formula & space group & system & functional & remark & result & experimental value \\
\hline
zinc metasilicate (ZnSiO$_{3}$) & P6$_{3}$/mmc & - & r2SCAN & - & crystallographic density D$_{x}$ 5.01 g/cm³; signed distance to the hull of all other phases (positive above) 345 meV atom⁻¹; crystal binding energy relative to isolated atoms 5.08 eV per atom & ZnSiO3 (amorphous): density = 3.86 g/cm³ (glass) \\
Ba$_{2}$Mn$_{2}$O$_{5}$ & C2 & (011) slab & r2SCAN & may be polar & specific surface energy 1.01 J m-2 & - \\
AgBi$_{4}$La$_{2}$Pd & P4/nmm & - & r²SCAN+rVV10 & - & heat of formation -0.76 eV per atom & - \\
Fe$_{2}$Mg$_{2}$O$_{5}$ & P$\bar{3}$m1 & - & r2SCAN & - & net spin moment 0.00 μB/atom & - \\